Simulation summary

crystal; symmetry; case; theory; electron affinity χ [eV]
americium diiodide; P2_1/c; (001) surface, film 7.6 angstroms in thickness; HSE06; 3.69